With r²SCAN+U, we obtain for hexagonal FeInO3 in P63/mmc an electron band mass of 2.90 m₀.

Calculations on BaLa2F8 in P4/mmm with DFT-r2SCAN yield an electron band mass of 6.30 m₀.

Calculations on TlCaBiCl6 in P-31c with r²SCAN+rVV10 yield an electron band mass of 1.60 m₀.

With r²SCAN+rVV10, we obtain for Fr2AuOH in P21/m an electron band mass of 0.55 m₀.

Calculations on K2[B(OH)3](C2O4) in Pnma with r²SCAN+rVV10 yield an electron band mass of 3.30 m₀.

With DFT-r2SCAN, we obtain for CaMnSi in P4/nmm an electron band mass of 0.61 m₀.

With HSE06 + spin-orbit coupling, we obtain for CoAsS (cobalt arsenide sulfide) in Pmn21 an electron band mass of 0.81 m₀.

Calculations on Tl2TeBr2Cl4 in I4/m with r²SCAN+rVV10 yield an electron band mass of 0.78 m₀.

Calculations on OsBr3Cl2 in P-1 with r²SCAN+rVV10 yield an electron band mass of 7.20 m₀.

Calculations on YSb3O9 in Cmcm with DFT-r2SCAN yield an electron band mass of 0.38 m₀.

With r²SCAN+rVV10, we obtain for Tl3Ce2USe6 in C2/m an electron band mass of 13.00 m₀.

With r²SCAN+rVV10, we obtain for Mg3ZnSe4 in P-43m an electron band mass of 0.20 m₀.